compound	space group	method	result
Ti6Co7Al17	Fm-3m	r²SCAN	D_calc 4.72 g/cc; E_coh per atom 4.60 eV/atom; total density of states (TDOS) at EF 0.527 per eV per atom
Ba4Ge2O	P21/m	r2SCAN+rVV10	theoretical electronic band gap 0.00 eV
Y2WOs3Si4	C222	r²SCAN	net spin moment 0.00 μB/atom
Rh4Ga3Sn	P4/mmm	r²SCAN	net spin moment 0.00 μB/atom